[r2SCAN] AlTi2ScC [P4/mmm]: ε_2 at 0.5 eV excluding the intraband (Drude) term = 3.9, ε_2 at 0.75 eV excluding the intraband (Drude) term = 7.8, ε_2 at 1 eV excluding the intraband (Drude) term = 9.5, ε_2 at 1.25 eV excluding the intraband (Drude) term = 11, ε_2 at 1.5 eV excluding the intraband (Drude) term = 14, ε_2 at 2 eV excluding the intraband (Drude) term = 22
[r2SCAN] CuRh3Zr2 [P-3m1]: ε_2 at 3 eV excluding the intraband (Drude) term = 19, ε_2 at 5 eV excluding the intraband (Drude) term = 13
[r2SCAN] ZnPdZrSc [P4mm]: ε_2 at 0.5 eV excluding the intraband (Drude) term = 59, ε_2 at 0.75 eV excluding the intraband (Drude) term = 59, ε_2 at 1 eV excluding the intraband (Drude) term = 45, ε_2 at 1.25 eV excluding the intraband (Drude) term = 31, ε_2 at 1.5 eV excluding the intraband (Drude) term = 22, ε_2 at 2 eV excluding the intraband (Drude) term = 16
[r2SCAN] Mn2CrTi [Fm-3m]: ε_2 at 3 eV excluding the intraband (Drude) term = 10, ε_2 at 5 eV excluding the intraband (Drude) term = 9.5
[r2SCAN] ScZnGe [P63/mmc]: ε_2 at 0.5 eV excluding the intraband (Drude) term = 8.1, ε_2 at 0.75 eV excluding the intraband (Drude) term = 17, ε_2 at 1 eV excluding the intraband (Drude) term = 28, ε_2 at 1.25 eV excluding the intraband (Drude) term = 29, ε_2 at 1.5 eV excluding the intraband (Drude) term = 34, ε_2 at 2 eV excluding the intraband (Drude) term = 23
[r2SCAN] TaP [P-6m2]: ε_2 at 0.5 eV excluding the intraband (Drude) term = 12, ε_2 at 0.75 eV excluding the intraband (Drude) term = 18, ε_2 at 1 eV excluding the intraband (Drude) term = 18, ε_2 at 1.25 eV excluding the intraband (Drude) term = 18, ε_2 at 1.5 eV excluding the intraband (Drude) term = 19, ε_2 at 2 eV excluding the intraband (Drude) term = 22
[r2SCAN] ScIrGe [P-62m]: ε_2 at 0.5 eV excluding the intraband (Drude) term = 20, ε_2 at 0.75 eV excluding the intraband (Drude) term = 24, ε_2 at 1 eV excluding the intraband (Drude) term = 16, ε_2 at 1.25 eV excluding the intraband (Drude) term = 18, ε_2 at 1.5 eV excluding the intraband (Drude) term = 17, ε_2 at 2 eV excluding the intraband (Drude) term = 15
[r2SCAN] Zn3CaGe2 [C2/m]: ε_2 at 0.5 eV excluding the intraband (Drude) term = 28, ε_2 at 0.75 eV excluding the intraband (Drude) term = 27, ε_2 at 1 eV excluding the intraband (Drude) term = 32, ε_2 at 1.25 eV excluding the intraband (Drude) term = 27, ε_2 at 1.5 eV excluding the intraband (Drude) term = 26, ε_2 at 2 eV excluding the intraband (Drude) term = 30